Computed values

In2Te in P-3m1, (0001) surface, 22.1 Å thick film by GGA-PBEsol -> E_vac − EF 3.87 eV